{"formula": "MgGaAl", "sg": "I4mm", "xc": "HSE12s", "volume per atom [A^3/atom]": 18.4}